Formula  System  Functional  Remark  Result
surface reaction HCOOH_ads → HCOO_ads + H_ads on Mo(110) with 6.2 × 10¹⁴ cm⁻² of preadsorbed O  lateral cell area: 1.12 nm²  harmonic transition-state theory on rev-vdW-DF2  this method missed its lab check on clean surfaces' barriers; the barrier may be too high, as the path starts above the reactants' lowest state; any barrier to entering the layer is left out  log10 of the reaction probability per collision from the gas (300 °C, if the layer doesn't block it) 0.0
reaction Ru(C6H6)(chd)* → Ru(cyclo[CH2CHCHCHCHCH])(C6H6)* + H* on Ru(0001) precovered with 1.3 chd per nm²  1.59 nm² cell, chd: 1,3-cyclohexadiene  harmonic transition-state theory on r2SCAN+rVV10//rev-vdW-DF2  the same calculation in rev-vdW-DF2 missed its lab check on clean surfaces' barriers; the search may have missed a lower arrangement of the layer; any barrier to entering the layer is left out; may be too fast, as any rise to the separated fragments isn't counted  log10 of the reaction probability per collision from the gas (300 °C, if the layer doesn't block it) -0.2
O2(a) → 2 O(a) over Rh(111) predosed with O to 6.0 atoms/nm²  lateral cell area: 1.01 nm²  harmonic transition-state theory on RPBE//rev-vdW-DF2  any barrier to entering the layer is left out  log10 of the reaction probability per collision from the gas (300 °C, if the layer doesn't block it) -4.0
the reaction C2H2* → CHC* + H* on Al-terminated θ-CuAl2(001) precovered with 13.7 O per nm²  1.46 nm² cell  harmonic transition-state theory on rev-vdW-DF2  this method missed its lab check on clean surfaces' barriers; the layer has a lower arrangement that the search missed; the surface itself rearranges; counts from the reactant's rearranged layer; may include a further rebuilding of the surface  log10 of the reaction probability per collision from the gas (300 °C, if the layer doesn't block it) -8.4
reaction AlH3(N(CH3)3)* → AlH3* + N(CH3)3* on Ir(111) precovered with 11.6 Al per nm²  lateral cell area: 1.03 nm²  harmonic transition-state theory on optB88-vdW//rev-vdW-DF2  the same calculation in rev-vdW-DF2 missed its lab check on clean surfaces' barriers; the barrier may be too high, as the path starts above the reactants' lowest state; the saddle has no imaginary mode on a rigid slab; the search may have missed a lower arrangement of the layer; may be too fast, as any rise to the separated fragments isn't counted  log10 of the reaction probability per collision from the gas (300 °C) 0.0
H loss from adsorbed AlH(CH3)2 to give Al(CH3)2* and H* on the Al/Ni termination of NiAl(110) after preadsorption of 8.5 CO/nm²  lateral cell area: 0.94 nm²  harmonic transition-state theory on rev-vdW-DF2  this method missed its lab check on clean surfaces' barriers; any barrier to entering the layer is left out  log10 of the reaction probability per collision from the gas (300 °C, if the layer doesn't block it) -1.2
the reaction SiHBr3* → SiBr3* + H* on Si-terminated hexagonal MoSi2(10-11)  -  harmonic transition-state theory on RPBE//rev-vdW-DF2  DFT didn't follow the whole path  log10 of the reaction probability per collision from the gas (300 °C) -11.4